{"compound": "a parallel bilayer of GaS sliding from AbbA BccB to AbbA CaaC stacking", "system": "under a vertical pressure of 1 GPa, sites lettered from the bottom, anions in capitals", "method": "optB86b-vdW", "remark": "not checked against measurements; this method probably binds layers somewhat too strongly", "activation energy for interlayer sliding [meV per unit cell]": 21.22, "area-normalized sliding barrier [meV/Å²]": 1.899}